r2SCAN+rVV10 gives GaHfF7 [#14] a ΔHf of -3.6 eV per atom.